AlSb (F-43m) with O on 3.12% of the Sb sites (5.4×10²⁰ cm⁻³), periodic array of neutral dopants, at the undoped r2SCAN+rVV10 lattice, site symmetry 3m, no spin-orbit coupling
functional: LAK on r2SCAN geometries
remark: not checked against measurements
change in VBM energy due to doping, with the host atom cores as reference: -0.045 eV
valence-band-edge spectral weight after doping: 73 %
O contribution to the valence band maximum: 0.7 %
energy of the minority-spin valence band edge relative to the majority-spin edge: 0.029 eV
ΔE_CBM (doped minus undoped, host cores aligned): 0.020 eV
spectral weight retained by the conduction band edge: 79 %

cubic BN (F-43m) with C on 3.12% of the B sites (2.7×10²¹ cm⁻³), periodic array of neutral dopants, at the undoped r2SCAN lattice, site symmetry 3m, no spin-orbit coupling
functional: DFT-r2SCAN
remark: not checked against measurements
change in VBM energy due to doping, with the host atom cores as reference: 0.054 eV
valence-band-edge spectral weight after doping: 89 %
C contribution to the valence band maximum: 0.7 %
energy of the minority-spin valence band edge relative to the majority-spin edge: 0.051 eV
ΔE_CBM (doped minus undoped, host cores aligned): 0.020 eV
spectral weight retained by the conduction band edge: 89 %

Zn2SnO4 (P4122) with F/(F+O) = 1.56% (7.7×10²⁰ cm⁻³), ordered neutral dopant array, site next to 3 zinc and 1 tin atoms, undoped r2SCAN cell, site symmetry 1, no spin-orbit coupling
functional: DFT-r2SCAN
remark: not checked against measurements; another form is close in energy, and other methods may prefer it
change in VBM energy due to doping, with the host atom cores as reference: -0.019 eV
valence-band-edge spectral weight after doping: 96 %
F contribution to the valence band maximum: 0.0 %
ΔE_CBM (doped minus undoped, host cores aligned): -0.067 eV
spectral weight retained by the conduction band edge: 99 %
F contribution to the conduction band minimum: 0.4 %

Pb-substituted GaN (P63mc, Ga-site dopant fraction 2.78%, dopant concentration 1.2×10²¹ cm⁻³), periodic neutral impurities, r2SCAN lattice of the undoped host, spin-orbit coupling neglected
functional: LAK on r2SCAN geometries
remark: not checked against measurements
change in VBM energy due to doping, with the host atom cores as reference: 0.012 eV
valence-band-edge spectral weight after doping: 92 %
Pb contribution to the valence band maximum: 1.1 %
energy of the minority-spin valence band edge relative to the majority-spin edge: 0.055 eV

O-substituted 2H-MoTe2 (P63/mmc, 6.25% of the Te sublattice, 1.6×10²¹ dopants/cm³), neutral dopants periodically arranged in the layered bulk, cell fixed to the undoped r2SCAN+rVV10 one, spin-orbit interaction omitted
functional: TASK on r2SCAN+rVV10 geometries
remark: not checked against measurements
change in VBM energy due to doping, with the host atom cores as reference: 0.356 eV
valence-band-edge spectral weight after doping: 59 %
O contribution to the valence band maximum: 12 %
ΔE_CBM (doped minus undoped, host cores aligned): 0.106 eV
spectral weight retained by the conduction band edge: 69 %
O contribution to the conduction band minimum: 1.1 %

InSb (F-43m) with N on 3.12% of the Sb sites (4.5×10²⁰ cm⁻³), periodic array of neutral dopants, at the undoped r2SCAN+rVV10 lattice, no spin-orbit coupling
functional: HSE06 on r2SCAN geometries
remark: not checked against measurements; the doped cell's gap is inverted; the doped cell is a semimetal
change in VBM energy due to doping, with the host atom cores as reference: -0.034 eV
valence-band-edge spectral weight after doping: 93 %
N contribution to the valence band maximum: 0.9 %
ΔE_CBM (doped minus undoped, host cores aligned): -0.548 eV
spectral weight retained by the conduction band edge: 64 %
N contribution to the conduction band minimum: 3.4 %

In2O3 (Ia-3) with Ge on 1.56% of the In sites (4.8×10²⁰ cm⁻³), periodic array of neutral dopants, site beside 6 O, at the undoped r2SCAN lattice, site symmetry -3, no spin-orbit coupling
functional: DFT-r2SCAN
remark: not checked against measurements; another form is close in energy, and other methods may prefer it
change in VBM energy due to doping, with the host atom cores as reference: -0.006 eV
valence-band-edge spectral weight after doping: 95 %
Ge contribution to the valence band maximum: 0.0 %
ΔE_CBM (doped minus undoped, host cores aligned): -0.059 eV
spectral weight retained by the conduction band edge: 99 %
Ge contribution to the conduction band minimum: 1.1 %

Cl-substituted GaN (P63mc, N-site dopant fraction 2.78%, dopant concentration 1.2×10²¹ cm⁻³), periodic neutral impurities, r2SCAN lattice of the undoped host, spin-orbit coupling neglected
functional: DFT-r2SCAN
remark: not checked against measurements
change in VBM energy due to doping, with the host atom cores as reference: -0.083 eV
valence-band-edge spectral weight after doping: 93 %
Cl contribution to the valence band maximum: 0.3 %
ΔE_CBM (doped minus undoped, host cores aligned): -0.131 eV
spectral weight retained by the conduction band edge: 97 %
Cl contribution to the conduction band minimum: 0.7 %

3C-SiC (F-43m) with O on 6.25% of the Si sites (3.0×10²¹ cm⁻³), periodic array of neutral dopants, at the undoped r2SCAN lattice, site symmetry mm2, no spin-orbit coupling
functional: TASK on r2SCAN geometries
remark: not checked against measurements
change in VBM energy due to doping, with the host atom cores as reference: -0.024 eV
valence-band-edge spectral weight after doping: 73 %
O contribution to the valence band maximum: 6.7 %
energy of the minority-spin valence band edge relative to the majority-spin edge: 0.135 eV
ΔE_CBM (doped minus undoped, host cores aligned): 0.434 eV
spectral weight retained by the conduction band edge: 80 %

F-substituted GaN (P63mc, N-site dopant fraction 6.25%, dopant concentration 2.7×10²¹ cm⁻³), neutral-dopant supercell, cell held at the pristine r2SCAN lattice, mirror-only site symmetry, spin-orbit coupling omitted
functional: LAK on r2SCAN geometries
remark: not checked against measurements; another form is close in energy, and other methods may prefer it
change in VBM energy due to doping, with the host atom cores as reference: -0.133 eV
valence-band-edge spectral weight after doping: 82 %
F contribution to the valence band maximum: 0.5 %

I-substituted In2O3 (Ia-3, 2.08% of O atoms replaced, dopant density 9.5×10²⁰ cm⁻³), periodic neutral impurities, r2SCAN lattice of the undoped host, spin-orbit coupling neglected
functional: TASK on r2SCAN geometries
remark: not checked against measurements
change in VBM energy due to doping, with the host atom cores as reference: -0.043 eV
valence-band-edge spectral weight after doping: 91 %
I contribution to the valence band maximum: 1.8 %
ΔE_CBM (doped minus undoped, host cores aligned): -0.042 eV
spectral weight retained by the conduction band edge: 96 %
I contribution to the conduction band minimum: 1.3 %

Re-substituted ZnO (P63mc, Zn-site dopant fraction 2.78%, dopant concentration 1.2×10²¹ cm⁻³), periodic array of neutral dopants, undoped r2SCAN lattice, site symmetry 1, no SOC
functional: HSE06 on r2SCAN geometries
remark: not checked against measurements; another form is close in energy, and other methods may prefer it
change in VBM energy due to doping, with the host atom cores as reference: -0.059 eV
valence-band-edge spectral weight after doping: 83 %
Re contribution to the valence band maximum: 0.5 %
energy of the minority-spin valence band edge relative to the majority-spin edge: 0.022 eV

GaSb (space group F-43m) doped with Cd to 1.1×10²¹ cm⁻³ (6.25% substitution of Ga), neutral dopants in a periodic supercell, lattice constants fixed at the undoped r2SCAN+rVV10 values, without SOC
functional: DFT-r2SCAN
remark: not checked against measurements
change in VBM energy due to doping, with the host atom cores as reference: 0.148 eV
valence-band-edge spectral weight after doping: 95 %
Cd contribution to the valence band maximum: 2.7 %
ΔE_CBM (doped minus undoped, host cores aligned): 0.126 eV
spectral weight retained by the conduction band edge: 90 %
Cd contribution to the conduction band minimum: 0.8 %

GaAlAs2 (P-4m2) with a substitutional Be concentration of 3.4×10²⁰/cm³ (3.12% of Ga lattice sites), ordered alloy, neutral dopants in a periodic supercell, undoped r2SCAN lattice parameters, without SOC
functional: TASK on r2SCAN geometries
remark: not checked against measurements
change in VBM energy due to doping, with the host atom cores as reference: 0.043 eV
valence-band-edge spectral weight after doping: 99 %
Be contribution to the valence band maximum: 0.4 %
ΔE_CBM (doped minus undoped, host cores aligned): 0.048 eV
spectral weight retained by the conduction band edge: 98 %
Be contribution to the conduction band minimum: 0.2 %

Si_Ti-doped cubic SrTiO3 (Pm-3m) at 12.5% Ti-site occupancy (2.1×10^21 cm^-3), periodic neutral impurities, r2SCAN lattice of the undoped host, spin-orbit coupling neglected
functional: LAK on r2SCAN geometries
remark: not checked against measurements
change in VBM energy due to doping, with the host atom cores as reference: 0.125 eV
valence-band-edge spectral weight after doping: 98 %
Si contribution to the valence band maximum: 0.0 %
ΔE_CBM (doped minus undoped, host cores aligned): 0.048 eV
spectral weight retained by the conduction band edge: 78 %
Si contribution to the conduction band minimum: 0.1 %

3C-SiC crystal (F-43m) with 1.5×10²¹ magnesium atoms per cubic centimeter incorporated on 3.12% of its carbon sites, without spin-orbit coupling, r2SCAN cell size and shape kept as before doping, periodically spaced neutral dopants, local point group 3m
functional: LAK on r2SCAN geometries
remark: not checked against measurements; another form is close in energy, and other methods may prefer it
change in VBM energy due to doping, with the host atom cores as reference: -0.172 eV
valence-band-edge spectral weight after doping: 78 %
Mg contribution to the valence band maximum: 0.3 %
ΔE_CBM (doped minus undoped, host cores aligned): -0.021 eV
spectral weight retained by the conduction band edge: 86 %
Mg contribution to the conduction band minimum: 3.1 %

I-substituted 2H-MoTe2 (P63/mmc, 6.25% of the Te sublattice, 1.6×10²¹ dopants/cm³), layered bulk, q = 0 dopants in a periodic supercell, cell fixed at the host r2SCAN+rVV10 lattice, dopant site 3m, spin-orbit coupling not included
functional: TASK on r2SCAN+rVV10 geometries
remark: not checked against measurements; another form is close in energy, and other methods may prefer it; its carriers are neither clearly free nor bound
change in VBM energy due to doping, with the host atom cores as reference: -0.066 eV
valence-band-edge spectral weight after doping: 93 %
I contribution to the valence band maximum: 0.4 %

bulk AlP (F-43m) in which 3.12% of the aluminum sites are occupied by silicon (impurity density 7.6×10²⁰ cm⁻³), periodic neutral impurities, r2SCAN lattice of the undoped host, spin-orbit coupling neglected
functional: HSE06 on r2SCAN geometries
remark: not checked against measurements
change in VBM energy due to doping, with the host atom cores as reference: -0.031 eV
valence-band-edge spectral weight after doping: 99 %
Si contribution to the valence band maximum: 0.3 %
ΔE_CBM (doped minus undoped, host cores aligned): -0.074 eV
spectral weight retained by the conduction band edge: 98 %
Si contribution to the conduction band minimum: 3.5 %

bulk BAs (F-43m) in which 1.56% of the arsenic sites are occupied by tellurium (impurity density 5.7×10²⁰ cm⁻³), periodic neutral impurities, r2SCAN lattice of the undoped host, spin-orbit coupling neglected
functional: LAK on r2SCAN geometries
remark: not checked against measurements
change in VBM energy due to doping, with the host atom cores as reference: -0.027 eV
valence-band-edge spectral weight after doping: 100 %
Te contribution to the valence band maximum: 0.9 %
ΔE_CBM (doped minus undoped, host cores aligned): -0.063 eV
spectral weight retained by the conduction band edge: 99 %
Te contribution to the conduction band minimum: 5.0 %

GaAlAs2 (P-4m2) with a substitutional Zn concentration of 3.4×10²⁰/cm³ (3.12% of Ga lattice sites), ordered alloy, neutral dopants in a periodic supercell, undoped r2SCAN lattice parameters, without SOC
functional: DFT-r2SCAN
remark: not checked against measurements
change in VBM energy due to doping, with the host atom cores as reference: 0.054 eV
valence-band-edge spectral weight after doping: 95 %
Zn contribution to the valence band maximum: 1.7 %
ΔE_CBM (doped minus undoped, host cores aligned): 0.039 eV
spectral weight retained by the conduction band edge: 98 %
Zn contribution to the conduction band minimum: 0.2 %

α-Ga2O3 (R-3c) with Nb on 6.25% of the Ga sites (2.6×10²¹ cm⁻³), periodic array of neutral dopants, at the undoped r2SCAN lattice, no spin-orbit coupling
functional: DFT-r2SCAN
remark: not checked against measurements; dopant states pin the Fermi level, so the carrier count is an estimate
change in VBM energy due to doping, with the host atom cores as reference: -0.086 eV
valence-band-edge spectral weight after doping: 94 %
Nb contribution to the valence band maximum: 0.2 %
energy of the minority-spin valence band edge relative to the majority-spin edge: 0.014 eV
ΔE_CBM (doped minus undoped, host cores aligned): 0.211 eV
spectral weight retained by the conduction band edge: 93 %

Si3Ge (P-4m2) with Bi on 0.521% of the Si sites (1.9×10²⁰ cm⁻³), ordered alloy, periodic array of neutral dopants, site beside 2 Si and 2 Ge, at the undoped r2SCAN lattice, site symmetry mm2, no spin-orbit coupling
functional: TASK on r2SCAN geometries
remark: not checked against measurements; another form is close in energy, and other methods may prefer it
change in VBM energy due to doping, with the host atom cores as reference: -0.008 eV
valence-band-edge spectral weight after doping: 99 %
Bi contribution to the valence band maximum: 0.5 %
ΔE_CBM (doped minus undoped, host cores aligned): -0.026 eV
spectral weight retained by the conduction band edge: 100 %
Bi contribution to the conduction band minimum: 0.6 %

MgZnO2 (Pmc21) with 6.25% of the O sites occupied by H (2.6×10²¹ cm⁻³), ordered alloy, periodic array of neutral dopants, site beside 2 Mg and 2 Zn, at the undoped r2SCAN lattice, site symmetry m, no spin-orbit coupling
functional: HSE06 on r2SCAN geometries
remark: not checked against measurements; another form is close in energy, and other methods may prefer it
change in VBM energy due to doping, with the host atom cores as reference: -0.149 eV
valence-band-edge spectral weight after doping: 80 %
H contribution to the valence band maximum: 0.0 %
ΔE_CBM (doped minus undoped, host cores aligned): 0.163 eV
spectral weight retained by the conduction band edge: 91 %
H contribution to the conduction band minimum: 5.7 %

BAs (F-43m) with Si on 6.25% of the As sites (2.3×10²¹ cm⁻³), periodic array of neutral dopants, at the undoped r2SCAN lattice, no spin-orbit coupling
functional: DFT-r2SCAN
remark: not checked against measurements
change in VBM energy due to doping, with the host atom cores as reference: 0.193 eV
valence-band-edge spectral weight after doping: 97 %
Si contribution to the valence band maximum: 4.3 %
ΔE_CBM (doped minus undoped, host cores aligned): 0.121 eV
spectral weight retained by the conduction band edge: 99 %
Si contribution to the conduction band minimum: 2.3 %